Sr2MgIn2N4 in C2/c, no. 15
functional: DFT (r2SCAN)
ρ: 5.46 g/cc
energy above the convex hull of competing phases: 116 meV atom⁻¹
atomization energy per atom: 3.76 eV/atom

MnBe2Sb in P4/nmm, no. 129
functional: r²SCAN+rVV10
ρ: 5.58 g/cc
energy above the convex hull of competing phases: 154 meV atom⁻¹
atomization energy per atom: 3.54 eV/atom
total density of states (TDOS) at EF: 0.24 per eV per atom

Pd7Hf2Ta2Se12 in C2/m, no. 12, nonmagnetic calculation
functional: r²SCAN+rVV10
ρ: 8.24 g/cc
atomization energy per atom: 4.76 eV/atom
total density of states (TDOS) at EF: 0.306 per eV per atom

Sr4CoFeN4 in P21/m, no. 11
functional: DFT (r2SCAN)
ρ: 4.68 g/cc
energy above the convex hull of competing phases: 31 meV atom⁻¹
atomization energy per atom: 4.28 eV/atom

AlMo3N5 in P21, no. 4, nonmagnetic calculation
functional: DFT (r2SCAN)
ρ: 7.00 g/cc
atomization energy per atom: 5.69 eV/atom
total density of states (TDOS) at EF: 0.247 per eV per atom

FeCuAlGe in F-43m, no. 216
functional: DFT (PBEsol)
ρ: 7.38 g/cc
energy above the convex hull of competing phases: 257 meV atom⁻¹
total density of states (TDOS) at EF: 0.68 per eV per atom

Mo3Ge2 in I4/m, no. 87
functional: DFT (r2SCAN)
ρ: 9.53 g/cc
energy above the convex hull of competing phases: 117 meV atom⁻¹
atomization energy per atom: 4.96 eV/atom
total density of states (TDOS) at EF: 0.59 per eV per atom

InGe in P-1, no. 2
functional: DFT (r2SCAN)
ρ: 6.12 g/cc
atomization energy per atom: 3.12 eV/atom
total density of states (TDOS) at EF: 0.20 per eV per atom

GeIr2O6 in P21/c, no. 14
functional: DFT (r2SCAN)
ρ: 10.00 g/cc
energy above the convex hull of competing phases: 16 meV atom⁻¹
atomization energy per atom: 5.13 eV/atom
total density of states (TDOS) at EF: 0.30 per eV per atom

Tm2S3 in Pnma, no. 62
functional: r²SCANh
ρ: 7.02 g/cc
energy above the convex hull of competing phases: 32 meV atom⁻¹
measured: density = 6.83 g/cm³ (III, Sb2S3 type, single crystal, directly measured density)

TaRhGe in Pnma, no. 62
functional: r²SCAN+D4
ρ: 13.04 g/cc
energy above the convex hull of competing phases: 9 meV atom⁻¹
total density of states (TDOS) at EF: 0.17 per eV per atom

Mn4Zn in I4/m, no. 87
functional: DFT (r2SCAN)
ρ: 6.53 g/cc
atomization energy per atom: 2.93 eV/atom
total density of states (TDOS) at EF: 0.475 per eV per atom

CrRe2IrPd2 in Ima2, no. 46
functional: DFT (r2SCAN)
ρ: 15.81 g/cc
energy above the convex hull of competing phases: 194 meV atom⁻¹
atomization energy per atom: 5.67 eV/atom
total density of states (TDOS) at EF: 0.81 per eV per atom

BaCuTaTe4 in I222, no. 23
functional: DFT (r2SCAN)
ρ: 5.97 g/cc
atomization energy per atom: 4.06 eV/atom

ThNI in R-3m, no. 166
functional: vdW-DF-cx
ρ: 7.99 g/cc
energy above the convex hull of competing phases: 90 meV atom⁻¹

CuNi2CrO6 in R-3m, no. 166
functional: r²SCAN+U
ρ: 5.31 g/cc
energy above the convex hull of competing phases: 286 meV atom⁻¹
total density of states (TDOS) at EF: 0.52 per eV per atom

Fe6CoRhPt in P-3m1, no. 164
functional: DFT (r2SCAN)
ρ: 10.09 g/cc
energy above the convex hull of competing phases: 27 meV atom⁻¹
atomization energy per atom: 5.05 eV/atom
total density of states (TDOS) at EF: 0.46 per eV per atom

TaBe2C2 in P-3m1, no. 164
functional: DFT (r2SCAN)
ρ: 8.66 g/cc
energy above the convex hull of competing phases: 62 meV atom⁻¹
atomization energy per atom: 6.54 eV/atom
total density of states (TDOS) at EF: 0.19 per eV per atom

AuRhGe2S6 in R-3m, no. 166
functional: r²SCAN+rVV10
ρ: 5.16 g/cc
energy above the convex hull of competing phases: 206 meV atom⁻¹
atomization energy per atom: 3.85 eV/atom
total density of states (TDOS) at EF: 0.39 per eV per atom

CaNF in C2/m, no. 12
functional: DFT (r2SCAN)
ρ: 3.05 g/cc
energy above the convex hull of competing phases: 31 meV atom⁻¹
atomization energy per atom: 5.00 eV/atom

Sc2MoN in P-1, no. 2
functional: DFT (r2SCAN)
ρ: 5.42 g/cc
energy above the convex hull of competing phases: 39 meV atom⁻¹
atomization energy per atom: 5.68 eV/atom
total density of states (TDOS) at EF: 0.45 per eV per atom

CsCl-type TiFe
functional: DFT (r2SCAN)
ρ: 6.79 g/cc
atomization energy per atom: 4.90 eV/atom
total density of states (TDOS) at EF: 0.187 per eV per atom
measured: density = 6.5 g/cm³ (CsCl type)

BaY2WTe6 in P-3m1, no. 164
functional: DFT (r2SCAN)
ρ: 6.40 g/cc
energy above the convex hull of competing phases: 348 meV atom⁻¹
atomization energy per atom: 4.17 eV/atom
total density of states (TDOS) at EF: 0.18 per eV per atom

Tb4Fe2Ni2C4H in P42/mmc, no. 131
functional: DFT (r2SCAN)
ρ: 8.13 g/cc
energy above the convex hull of competing phases: 69 meV atom⁻¹
total density of states (TDOS) at EF: 0.25 per eV per atom

In2WO5 in P21/c, no. 14
functional: DFT (r2SCAN)
ρ: 7.66 g/cc
atomization energy per atom: 5.27 eV/atom

tau-MnAl in P4/mmm, no. 123
functional: DFT (r2SCAN)
ρ: 4.87 g/cc
energy above the convex hull of competing phases: -67 meV atom⁻¹
total density of states (TDOS) at EF: 0.36 per eV per atom
measured: MnAl (τ (L1_0), P4/mmm): density = 5.2 g/cm³

BaRh4Si4 in I4/m
functional: DFT (r2SCAN)
ρ: 6.94 g/cc
atomization energy per atom: 5.44 eV/atom
total density of states (TDOS) at EF: 0.37 per eV per atom

TiCoGe in Pnma
functional: DFT (r2SCAN)
ρ: 7.25 g/cc
energy above the convex hull of competing phases: 7 meV atom⁻¹
atomization energy per atom: 5.00 eV/atom
total density of states (TDOS) at EF: 0.49 per eV per atom

Ti4Mn3Al in R-3m
functional: DFT (r2SCAN)
ρ: 5.13 g/cc
atomization energy per atom: 4.15 eV/atom
total density of states (TDOS) at EF: 1.014 per eV per atom

TiVTe2 in P63/mmc
functional: r²SCAN+rVV10
ρ: 6.54 g/cc
energy above the convex hull of competing phases: 97 meV atom⁻¹
atomization energy per atom: 4.35 eV/atom
total density of states (TDOS) at EF: 0.08 per eV per atom

anti-Th3P4-type La4Sb3
functional: r²SCAN+rVV10
ρ: 6.75 g/cc
energy above the convex hull of competing phases: -1 meV atom⁻¹
atomization energy per atom: 4.93 eV/atom
total density of states (TDOS) at EF: 1.14 per eV per atom

Al2TiS4 in P4122, no. 91
functional: r²SCAN+rVV10
ρ: 3.00 g/cc
energy above the convex hull of competing phases: 65 meV atom⁻¹
atomization energy per atom: 4.85 eV/atom